Simulation summary

Na2PdSe2 in Cmc2_1, no. 36, Cl at the Se position (ClSe) (site 2 of 2), 8.33% Cl-doped
functional: r2SCAN meta-GGA
length of lattice vector a: 3.715 Å
unit-cell edge length b: 10.65 Å
unit cell dimension c: 11.35 Å
mean dopant-site bond length (CN = 2): 2.635 Å
atomic volume change ΔΩ/Ω0: -0.142 %

Cu2CdGeSe2Te2 in Fmm2, no. 42, Br at the Te position (BrTe), 1/8 substitution
functional: HSE06 hybrid DFT
remark: doubtful: a missing or small moment may come from starting with too little spin, or none
average DOS within approximately ±0.4 eV of the Fermi level: 0.094 states/eV per atom

La2Au in Pnma, (001) surface, 4.7 Å film
functional: DFT (PBEsol)
average DOS within approximately ±0.2 eV of the Fermi level: 1.788 states/eV per atom

CoNiRu2Cu3 in Imm2, no. 44
functional: r2SCAN meta-GGA
mean separation ⟨d⟩ between ruthenium and its 12 closest neighbors: 2.576 Å

Nb4TeS7 in P3m1
functional: DFT-LDA
remark: doubtful: it includes the strain energy of another functional's geometry
E_form: -1.16 eV atom⁻¹

MgScAg2F7 in Imm2, no. 44, O at the F position (OF) (site 1 of 6), 1/28 substitution
functional: SevenNet-0 (machine-learned potential)
substitutional energy: 3.07 eV

AlB2-type hafnium diboride in P6/mmm, no. 191, Mn at the Hf position (MnHf), 1/8 substitution
functional: r2SCAN meta-GGA
substitutional energy: 2.95 eV

Ta2RuCo2Ni3 in Amm2
functional: N12
remark: doubtful
energy relative to the composition-weighted average of Ta2RuCo5 and Ta2RuNi5 in their Cmmm forms: -2.974 meV per atom